Calculated properties

DFT (r2SCAN) predicts that Hf2WNi in P4/mmm has an average DOS within approximately ±0.2 eV of the Fermi level of 0.796 states/eV per atom and an avg. Fermi velocity v_F of 4.256 10⁵ m/s.
DFT (r2SCAN) gives Al5Mo3 in #65 an average DOS within approximately ±0.2 eV of the Fermi level of 0.612 states/eV per atom.
optB88-vdW gives WB2 in R-3m an average DOS within approximately ±0.2 eV of the Fermi level of 0.304 states/eV per atom.
hybrid DFT (HSE06) predicts that Mo4NbTa in #164 has an average DOS within approximately ±0.2 eV of the Fermi level of 0.433 states/eV per atom.
DFT (r2SCAN) gives CoW2 in #140 an average DOS within approximately ±0.2 eV of the Fermi level of 0.804 states/eV per atom.
DFT-PBEsol gives HfScCoNi in Amm2 an average DOS within approximately ±0.2 eV of the Fermi level of 0.803 states/eV per atom, an avg. Fermi velocity v_F of 3.121 10⁵ m/s, a G_VRH of 37.02 GPa, an E_Hill of 101.6 GPa, a Poisson's ratio (Voigt–Reuss–Hill average) of 0.373 and a polycrystalline longitudinal elastic wave velocity v_l of 4.466 km/s.
r2SCAN+D4 gives AlCu6Mg in #187 (fixed Cu6ZnAl cell) an average DOS within approximately ±0.2 eV of the Fermi level of 0.300 states/eV per atom.
r2SCAN+rVV10 gives NiSe in R-3m an average DOS within approximately ±0.2 eV of the Fermi level of 0.731 states/eV per atom and an avg. Fermi velocity v_F of 4.211 10⁵ m/s.